trigonal Li8Co3RuO12 (#156) by r²SCAN+U -> net magnetic moment μ 0.0 μ_B/atom
trigonal AgBe2C (#164) by r2SCAN meta-GGA -> net magnetic moment μ 0.0 μ_B/atom
orthorhombic TlAgS (#62) by optB86b-vdW -> net magnetic moment μ 0.0 μ_B/atom
tetragonal LaBN2 (#140) by r²SCAN+rVV10 -> net magnetic moment μ 0.0 μ_B/atom
SrFeOS (I212121) by r2SCAN meta-GGA -> net magnetic moment μ 0.0 μ_B/atom
trigonal Ca6PtI10 (#164) by r2SCAN meta-GGA -> net magnetic moment μ 0.0 μ_B/atom
half-Heusler yttrium platinum antimonide by DFT (PBE) -> net magnetic moment μ 0.0 μ_B/atom
orthorhombic CsTaWO6 (#74) by r2SCAN meta-GGA -> net magnetic moment μ 0.0 μ_B/atom
rhombohedral BiNiO3 (bismuth nickelate) (#161) by r²SCAN+U -> net magnetic moment μ 0.0 μ_B/atom
cubic Sc2PtCu (#225) by DFT (PBE) -> net magnetic moment μ 0.0 μ_B/atom
trigonal SrMg2FeH8 (#164) by r2SCAN meta-GGA -> net magnetic moment μ 0.0 μ_B/atom
orthorhombic PrPt (#62) by DFT (PBE) (remark: 4f moments left out) -> net magnetic moment μ 0.0 μ_B/atom
monoclinic Cu4Au2O7 (#5) by r2SCAN meta-GGA -> net magnetic moment μ 0.0 μ_B/atom
DyPtAuIn (P42/mmc) by DFT (PBE) (remark: 4f moments left out) -> net magnetic moment μ 0.0 μ_B/atom
tetragonal MgHgSiS4 (#82) by r²SCAN+rVV10 -> net magnetic moment μ 0.0 μ_B/atom
monoclinic Be2MnN2 (#15) by DFT (PBE) -> net magnetic moment μ 0.0 μ_B/atom